Computed values

The (113) surface of Zn2Au4Ag5 [C2/m, monoclinic] was studied in r2SCAN, where its work function φ equals 4.7 eV.